Within ωB97X-D3(BJ), the exchange reaction TiI4(g) + GeH4(g) → TiHI3(g) + GeH3I(g) is found to have a Ti-I distance (reacting bond in the first reactant) of 2.49 Å, a Ti-I Mayer bond order (reacting bond in the first reactant) of 1.33, a Hirshfeld charge on the Ti in the first reactant of 0.17 e, a Ge-H distance (reacting bond in the second reactant) of 1.53 Å, a Ge-H Mayer bond order (reacting bond in the second reactant) of 0.96 and a Hirshfeld charge on the Ge in the second reactant of 0.24 e.
the TiI3···GeH3I product complex formed by gas-phase abstraction from TiI4 by GeH3 (multiplicity = 2) was studied in ωB97X-D3(BJ), where its Ti-I distance (bond that the reaction breaks) equals 2.73 Å, its Ti-I Mayer bond order (bond that the reaction breaks) equals 0.60, its Ge-I distance (bond that the reaction forms) equals 2.54 Å and its Ge-I Mayer bond order (bond that the reaction forms) equals 0.87.